| formula | symmetry | case | functional | remark | optical extinction coefficient at a wavelength of 589 nm |
|---|---|---|---|---|---|
| Pb4SSe2Te | Cccm | - | mBJ | doubtful | 1.197 |
| In5GaAs3Sb3 | Pmm2 | under biaxial strain of +1.5% in the (100) plane | PBEsol | doubtful | 1.705 |
| TiPd3 | Pmmn | - | PBEsol | doubtful: two programs disagree under PBEsol | 3.513 |
| Tl4CdHgSi2S8 | P-42m | - | evGW0@r²SCAN | doubtful | 0.000 |